First-principles data

* SrAg2Al3 (space group P6/mmm), on the lattice of SrPd2Al3: DFT (PBEsol) lowest zone-center optical phonon frequency (negative if imaginary) 112.3 cm⁻¹
* LiCa2AlO4 (space group I-42m): DFT (PBEsol) calculated smallest valence-to-conduction band gap at the same k-point 3.754 eV
* rhombohedral Sc2InS (space group R-3m): DFT (PBEsol) formation enthalpy -1.26 eV per atom
* tetragonal Cu4TiTe4 (space group I-42m), +0.75% uniaxial strain along [110]: DFT (r2SCAN) static dielectric constant ε0 12.6
* tetragonal Cs2AsBr5 (space group I4mm): DFT (PBEsol) incompressibility 10 GPa
* hexagonal RbIBr2 (space group P6_3/mmc): DFT (r2SCAN) formation enthalpy -1.19 eV per atom
* monoclinic GaAlS2Se (space group Cm): DFT (LDA) atomic volume 21.6 Å3/atom
* tetragonal CsCo2P2 (space group I4/mmm), +1.6% uniaxial strain along [001]: hybrid DFT (HSE06) lowest zone-center optical phonon frequency (negative if imaginary) 68.55 cm⁻¹
* tetragonal Au5InF8 (space group I-4), on the lattice of Ag5InF8: DFT (PBEsol) average nearest-neighbor distance 2.214 Å, average distance from the Au site to its first coordination shell 2.692 Å
* CsCl-type FeSi, -2% biaxial strain in the (111) plane: hybrid DFT (HSE06) density of states N(E) averaged over approximately EF ± 0.2 eV 0.065 states/eV per atom, E(ε) − E(0) 11.61 meV/atom, mean in-plane stress (negative in compression) -9.974 GPa
* Al6PAs2Sb3 (space group P3m1), +1.5% biaxial strain in the (0001) plane: DFT (LDA) calculated smallest valence-to-conduction band gap at the same k-point 0.199 eV
* tetragonal BeCd4Se5 (space group I-4), at 2 GPa: DFT (PBEsol) lowest zone-center optical phonon frequency (negative if imaginary) 48.76 cm⁻¹
* tetragonal SrInAlSe4 (space group P4/nbm): r²SCAN+D3(BJ)-ATM me* 0.28 m0
* monoclinic CaC2N2Se2 (space group C2/c), +2.4% uniaxial strain along [010]: optPBE-vdW E(ε) − E(0) 1.030 meV/atom, uniaxial normal stress (compression negative) 0.744 GPa
* tetragonal MgZn2SSe2 (space group I-4m2): PET-OMAD-S (machine-learned potential) lowest zone-center optical phonon frequency (negative if imaginary) 60.29 cm⁻¹
* tetragonal KGaTe2 (space group I4/mcm): hybrid DFT (HSE06) calculated smallest valence-to-conduction band gap at the same k-point 1.729 eV